Simulation summary

Formula  Space group  Method  Product of resistivity and electron mean free path in the ab plane [10⁻¹⁶ Ω m²]  Product of resistivity and electron mean free path along the c direction [10⁻¹⁶ Ω m²]  Polycrystalline Poisson's ratio ν (Hill average)  Polycrystalline P-wave velocity [km/s]  Isotropic aggregate V_S [km/s]  Debye temperature from elastic constants [K]
Nb3AsP2  P-6m2  GGA-PBEsol  53.77  34.26  0.246  6.954  4.036  528.3